Task: estimate the rev-vdW-DF2 result for CH3OH adsorbed on the (0001) face of ruthenium already covered with 1.3 cyclopentadienyl ligands per square nanometer (lateral cell area: 1.59 nm²) (remark: this method missed its lab check on clean surfaces; the clean surface's cell may differ in width).
Answer: change in adsorption energy relative to the clean surface (positive = weaker binding) 0.08 eV

Task: estimate the rev-vdW-DF2 result for the OH adsorbate on Rh(211) precovered with acetylacetonate (acac) at an areal density of 1.7 nm⁻² (1.78 nm² cell, acac: acetylacetonate) (remark: this method missed its lab check on clean surfaces; the clean surface's cell may differ in width).
Answer: change in adsorption energy relative to the clean surface (positive = weaker binding) 0.02 eV

Q: What does optB88-vdW//rev-vdW-DF2 give for adsorbed CH3O on Mo(110) with preadsorbed (CH3)3CN at 2.9 per nm² (lateral cell area: 1.75 nm²) (remark: the same calculation in rev-vdW-DF2 missed its lab check on clean surfaces; the clean surface's cell may differ in width)?
A: The change in adsorption energy relative to the clean surface (positive = weaker binding) is 0.32 eV.